DFT results

| formula | space group | method | net magnetization [μB per atom] |
|---|---|---|---|
| RbSrOs2O8 | C2/m | r2SCAN meta-GGA | 0.08 |
| CoPt5 | C2/m | r2SCAN meta-GGA | 0.62 |
| C18H26CuN4O8S2 | P-1 | r2SCAN+rVV10 | 0.02 |
| cesium manganese tin sulfide (Cs2MnSnS4) | Fddd | r2SCAN+rVV10 | 0.00 |
| Sr3CaNi2W2O12 | P1 | r2SCAN+U | 0.00 |
| Sc-Zn-Sn compound Sc2ZnSn | P4/mmm | r2SCAN meta-GGA | 0.00 |
| Na2Cu2TiSe4 | C2/m | r2SCAN meta-GGA | 0.01 |
| potassium cerium titanium oxide (KCeTiO4) | P4/nmm | r2SCAN+U | 0.14 |
| Ba6H8S | R-3 | r2SCAN meta-GGA | 0.13 |
| Hf3MnIr2 | P4/mmm | r2SCAN meta-GGA | 0.00 |
| AcGeIrO6 | P-31c | r2SCAN meta-GGA | 0.00 |
| Co-Ni-Ga compound CoNi14Ga | Amm2 | r2SCAN meta-GGA | 0.68 |
| strontium lanthanum cobalt phosphide (SrLa3Co8P8) | P4/mmm | r2SCAN meta-GGA | 0.26 |
| TaMoFe4 | F-43m | r2SCAN meta-GGA | 1.62 |
| Ce2Al3Ge4 | Cmce | r2SCAN meta-GGA | 0.24 |
| Ti-Fe-Pt compound TiFePt3 | C2/c | r2SCAN meta-GGA | 0.67 |
| lanthanum nickel iridium phosphide (La2Ni3IrP4) | P-4m2 | r2SCAN meta-GGA | 0.13 |
| francium americium chloride (Fr2AmCl6) | I4/mmm | r2SCAN+rVV10 | 0.56 |
| calcium gallium iridium oxide (Ca2GaIrO6) | C2/m | r2SCAN meta-GGA | 0.00 |
| iron gallium boride (Fe5Ga2B2) | Cmce | r2SCAN meta-GGA | 0.00 |
| Li3Ag3CuF8 | C2/m | r2SCAN+U | 0.07 |
| rubidium barium plutonium fluoride (Rb2BaPuF8) | I-4m2 | r2SCAN meta-GGA | 0.33 |
| Nb-V-W compound Nb2VW | Fm-3m | r2SCAN meta-GGA | 0.00 |
| sodium molybdenum bromide (Na3MoBr8) | C222 | r2SCAN+U+rVV10 | 0.08 |
| Eu2AsI | R-3m | r2SCAN+rVV10 | 3.50 |
| rubidium sodium copper chloride (Rb2NaCuCl6) | Fm-3m | r2SCAN+rVV10 | 0.00 |
| lanthanum platinum antimonide (La6PtSb2) | P-62m | r2SCAN+rVV10 | 0.10 |
| lanthanum vanadium germanide (LaV2Ge2) | I4/mmm | r2SCAN meta-GGA | 0.00 |
| K2NaFeO3 | Cmme | r2SCAN+U | 0.00 |
| Sc-In compound Sc4In | I4/m | r2SCAN meta-GGA | 0.51 |
| Sc-Mg-In compound Sc3Mg2In | P-3m1 | r2SCAN meta-GGA | 0.00 |
| GdNi2GeSi | I4mm | r2SCAN meta-GGA | 0.00 |